Calculated properties

r2SCAN predicts that rhombohedral MgCePN in R-3m, #166 has a mean Bader charge (Ce) of 1.99 e, a mean Bader charge (Mg) of 1.61 e, a mean Bader charge (P) of -2.12 e and a mean Bader charge (N) of -1.47 e. r2SCAN gives monoclinic PtRh₃Mn in P2₁/m, #11 an electrons per atom (filled shells, Mn 3d) of 5.5, a band centre from the Fermi level (filled shells, Mn 3d) of -3.01 eV, an electrons per atom (filled shells, Rh 4d) of 8.2, a band centre from the Fermi level (filled shells, Rh 4d) of -2.90 eV, an electrons per atom (filled shells, Pt 5d) of 8.9 and a band centre from the Fermi level (filled shells, Pt 5d) of -3.75 eV. r2SCAN+rVV10 predicts that monoclinic Ga₂TeSe₂ in Cc, #9 has a field gradient Vzz (Te) of -52.1 ×10²¹ V/m² and a field gradient's asymmetry (Te) of 0.41. HSE06 gives C8H16Cl2N2OPtS in P-1 a theoretical least direct gap of 4.22 eV, a theoretical band gap with spin-orbit coupling of 4.15 eV and a theoretical least direct gap with spin-orbit coupling of 4.18 eV.